We ran DFT-PBEsol on Hf3ZrV4Sn4 (Amm2) and found that its volume is 18.8 Å³/atom.